Computed values

crystal, symmetry, theory, remark, energy of mixing from AgCoS2 and AgCoSe2 in the R-3m structure [meV/atom]
AgCoSeS, "Cm, No. 8", r²SCAN, doubtful: the cell and its end members may not have kept one structure, 4.135